Calculated properties

## Ba2CdOsO6 [Fm-3m], at 3 GPa
PBEsol results
magnetic moment per atom: 0.20 μB/atom